Task: estimate the DFT (r2SCAN) result for Sn2 Ta1 (space group Fddd, No. 70).
Answer: enthalpy of formation 0.0 eV/atom